Within HISS+SOC, V₃Al (Cmcm, #63) is found to have a calculated electronic band gap of 0.00 eV. When V3Al (A15, Pm-3n) is measured, the band gap is 0 eV (a metal, no gap).
HfTiV₂N₄ (Pmm2, #25) ([001] axis strained uniaxially by +1.6%) was studied in PBEsol, where its calculated electronic band gap equals 0.00 eV.
FeCoSi (Pnma, #62) (pressurized to 10 GPa) was studied in r2SCAN, where its calculated electronic band gap equals 0.00 eV.
Ca2AgPt3 (R-3m) was studied in LDA, where its calculated electronic band gap equals 0.00 eV.
Hf₃Zr₂TaN₆ (P3m1, #156) was studied in SOGGA11, where its calculated electronic band gap equals 0.00 eV.
Within HSE06, RhC₆N₆H₃ (P-31m, #162) is found to have a calculated electronic band gap of 7.10 eV.
Nb9S8 (P1) was studied in r2SCAN, where its calculated electronic band gap equals 0.00 eV.
CsMg₃CdBi₃ (Pmm2, #25) was studied in WC, where its calculated electronic band gap equals 0.36 eV.
HfZr₃Mo₂Si₄ (Amm2, #38) (+1% (001) biaxial strain) was studied in HSE06, where its calculated electronic band gap equals 0.00 eV.
Pb₃In₂O₅Se (P4/mmm, #123) (cell parameters taken from Ba₃In₂O₅Se) was studied in r2SCAN, where its calculated electronic band gap equals 0.39 eV.
Within HSE06, LiVSe₂ (R3m, #160) is found to have a calculated electronic band gap of 0.85 eV.
Rb4F3Br (Pmmm) was studied in LDA, where its calculated electronic band gap equals 4.00 eV.
Cs₂PbHgCl₆ (Fm-3m, #225) ([111] axis strained uniaxially by -3.6%) was studied in HSE06, where its calculated electronic band gap equals 2.20 eV.
CV2 (Pbcn) (at 10 GPa) was studied in r2SCAN, where its calculated electronic band gap equals 0.00 eV. In experiments on VC0.5 (alloy, orthorhombic, Pbcn) at ambient pressure, the band gap is 0 eV (a metal, no gap).
Ca2Si3O8 (C2/m) (+1% biaxial strain in the (001) plane) was studied in B3PW91, where its calculated electronic band gap equals 6.54 eV.
Within PBEsol+D3, AgBC₄PN₃ (R3m, #160) ([11-20] axis strained uniaxially by +2.4%) is found to have a calculated electronic band gap of 3.86 eV.